First-principles data

compound	system	method	remark	σMT(E = 100 eV) [Å²]	σMT(E = 300 eV) [Å²]	σMT(E = 1000 eV) [Å²]	σMT(E = 3000 eV) [Å²]
O–Xe pair (neutral atoms, isolated)	vs. Ecm, classical scattering on the repulsive part of V(r), lowest state found	scalar-relativistic LDA	not checked against measurements	3.15	1.91	0.925	0.423